t-HfO2:Gd (P42/nmc) with 6.25% Gd on the cation sublattice and 1.56% charge-compensating V_O on the O sublattice, in-plane cell vectors of the polar phase's (001) plane scaled by 0% biaxial strain, own orientation of lowest energy, one special quasi-random Hf30Gd2O63 cell by r2SCAN (remark: not checked against measurements; the tetragonal cell is distorted, and is tetragonal only on average) → intermediate edge length of the pseudocubic cell 5.112 angstrom
HfZrO4 in Pc, Sr on Hf's site next to a vacancy of O, polar orthorhombic phase, Hf and Zr in alternate (001) planes, charge -1, spin 1/2, on the O site with 2 Hf and 1 Zr at a mean 2.11 Å, about C1 symmetry, nucleus: Zr with 6 O at 2.03 to 2.24 Å, with the most spin by r²SCAN on HSE06 geometries → quadrupolar coupling constant of ⁹¹Zr -52.2 MHz, spin-up minus spin-down electron count in the atom's Voronoi cell 0.322 electrons
quartz-type GeO2, Ce-for-Ge substitution by r2SCAN → unpaired-spin count for q = +2 0.0, unpaired-spin count for q = +1 1, unpaired-spin count for q = 0 0.0, unpaired-spin count for q = -1 1, local magnetic moment on the Ce atom in charge state -1, within its PAW sphere 0.81 Bohr magnetons
aqueous oxidation of the Si-Si bond of SiF3-SiH2PH2 (a cluster model of phosphorus-doped silicon) by HO2⁻, extra explicit H2O: 3, etchant: 1 mol/L, reaction type: multistep oxidation by LC-ωPBE-D3(BJ)/SMD//B3LYP-D4 (remark: this method missed its lab check) → ΔG‡ at 25 °C (maximum rise in G from the reactants or any prior minimum) 51.2 kJ/mol, log10 of the reaction rate per bond in 1/s from the Eyring equation at 25 °C with 1 M etchant 3.8
molybdenum silicide (MoSi2) in #139, Co-for-Si substitution, Δμi ≤ 0 and vacancy E_f ≥ 0 as the only bounds on the rich limits, no limits from other compounds by RPBE on r²SCAN geometries (remark: not checked against measurements; may not be converged with the cell's size) → defect formation energy of dissolved Co, Mo-rich chemical potentials, bulk Co reference 1.26 eV, defect formation energy of dissolved Co, Si-rich chemical potentials, bulk Co reference 1.95 eV
N-decorated O vacancy near the interface of amorphous HfO2 on amorphous In2O3, in the amorphous HfO2, 2.0 Å away from interface 1 by HISS (remark: one site in one model; a metastable level in HSE06; the defect moves or rebonds away from this site; includes a wider rearrangement of the stack; the same calculation in HSE06 missed its lab check) → ε(+4/+3) − E_VBM, a-In2O3 2.82 eV, ε(+3/+2) − E_VBM, a-In2O3 2.15 eV
bare a-HfO2, O atom (in C2H5O; bonded to C, and to Hf of the surface; accepting an H bond from O) of reacted EtOH (split into C2H5O (on Hf) and H (on O)), θ = 0.84 nm⁻² by PBEsol ΔSCF on r²SCAN+rVV10 geometries (remark: not checked against measurements; one small patch, and a learned potential made the glass; other products may be lower) → ΔBE of O 1s vs. O bonded to H and C in gas-phase C2H5OH -2.29 eV
Sc(MeCp)3 adsorbed on α-cristobalite SiO2(101) with 4.9 single silanols per nm², coverage 0.61 per nm², intact by rev-vdW-DF2//r²SCAN+rVV10 (remark: the same calculation in r2SCAN+rVV10 missed its lab check; partly dissociated, with a bond stretched by over 18%) → adsorbate binding energy Eb (more negative = stronger binding) -1.08 eV
hydroxylated MgO(111) substrate with 13.1 × 10¹⁴ bridging OH groups/cm², C atom (in C5H5MgO3; bonded to H and 2 C; C-C 1.36 to 1.50 Å) of the adsorbed product of the step O-Mg(C5H5)* + O3 → O-Mg(C5H5O3)* (earlier: MgCp2 binds at O-H and loses Cp as CpH), θ = 1.09 nm⁻² by r²SCAN ΔSCF on r²SCAN+rVV10 geometries (remark: its lab check passed, but had no case like this; the product may have lower forms) → C 1s core ionization energy (relative to the vacuum level of the surface with no adsorbate, calibrated using one experimental peak) 286.89 eV
α-Al2O3, C-for-O substitution paired with a C-for-O substitution, q = +1, S = 1/2, approximately C1 symmetry by r²SCAN on HSE06 geometries → summed spin population Σρ(Al) 0.24 electrons, summed spin population Σρ(C) 0.62 electrons, summed spin population Σρ(O) 0.14 electrons
the reaction Al(C2H5)2Cl* → Al(C2H5)Cl* + C2H5* on Al/Ru-terminated RuAl(110) by optB88-vdW//rev-vdW-DF2 (remark: this method puts whole depositions too far uphill) → ΔE of reaction with adsorbates at infinite separation -0.06 eV
beta-Ga2O3 in #12, Ni-for-Ga substitution, charge +1, on the Ga site with 6 O at 1.94 to 2.07 Å, atom: Ga with 6 O at 1.92 to 2.11 Å, 3.1 Å from the defect by HSE06 ΔSCF on r²SCAN geometries (remark: such values missed their lab check, which had only other elements) → Ga 2p BE shift referenced to the same crystallographic site in the pristine host 0.42 eV, Ga 2p XPS chemical shift vs. the mean of all gallium sites in the defect-free crystal 0.37 eV
a-InGaZnO (In:Ga:Zn = 3:2:1), O atom (bonded to 3 In and 1 Zn; 3.44 Å from the defect) at an O vacancy with one H 2.8 Å away (charge -1; as H on metal; the missing O was bonded to 4 In; the metals nearest to the vacant site are In at 1.7 Å, In at 2.0 Å, In at 2.2 Å, In at 2.4 Å and Ga at 3.4 Å) by r2SCAN (remark: such values missed their lab check; a learned potential made the glass; it may ionize in a larger cell; metals trap two of the electrons, and in HSE06 such forms are almost never as stable as charge +1) → NQCC C_Q for ¹⁷O 2.38 MHz, EFG asymmetry parameter η 0.34
GaAs (F-43m) with Y on 1.56% of the Ga sites (3.4×10²⁰ cm⁻³), periodic array of neutral dopants, at the undoped r2SCAN lattice, no spin-orbit coupling by LAK on r²SCAN geometries (remark: not checked against measurements) → mean energy of the Y d level in the conduction band relative to the VBM 2.39 eV, offset from the valence band maximum to the low-energy edge of the yttrium d resonance in the conduction band 2.06 eV, high-energy edge of the yttrium d level in the conduction band, measured from the top of the valence band 2.62 eV, filling fraction of the Y d band within the conduction band 0.0 %, weight on the Y site of the Y d level in the CB 35 %
wurtzite ZnO in P63mc, Mg on Zn's site next to a vacancy of O, net spin 0 μB at charge +2 and 1 μB at charge +1 by HISS (remark: one charge is never the lowest (negative U); the pair isn't bound at some charges; such values missed their lab check) → relaxation energy in charge state +2, from the equilibrium geometry of charge state +1 1.44 eV, Huang–Rhys factor S for relaxation in charge state +2 from the geometry of charge state +1 69, effective harmonic phonon energy of the q = +2 potential energy curve in the +2/+1 configuration coordinate diagram 19 meV, effective harmonic phonon energy of the q = +1 potential energy curve in the +2/+1 configuration coordinate diagram 18 meV, emission bandwidth at 0 K for hole capture by a center of charge +1 0.45 eV
clean Rh(111) single-crystal surface, ordered monolayer of the thiol C11H22S (R-SH → RS* + ½ H2, R = undec-10-enyl), 1-molecule cell, 4.02 molecules/nm² by optB88-vdW on rev-vdW-DF2 geometries (remark: this kind of calculation missed its lab check; such changes were mostly too negative; noisy by about 0.05 eV) → work function difference (coated minus uncoated) -1.29 eV